Simulation summary

surface decomposition of SiF2I2* to SiF2I* + I* on the Si termination of Mo5Si3(110) by rev-vdW-DF2 → Si-I distance in the transition state (breaking bond) 2.79 Å, magnitude of the transition state's imaginary frequency (rigid slab) 71 cm-1, net Bader charge on the adsorbate in the transition state -0.22 e, zero-point correction to the forward barrier -0.02 eV
decomposition of chemisorbed or physisorbed SiICH2CHCH2 to surface-bound SiCH2CHCH2 and I on Co/Si-terminated CoSi2(110) by rev-vdW-DF2 → Si-I distance in the transition state (breaking bond) 3.62 Å, magnitude of the transition state's imaginary frequency (rigid slab) 31 cm-1, net Bader charge on the adsorbate in the transition state -1.19 e, zero-point correction to the forward barrier -0.02 eV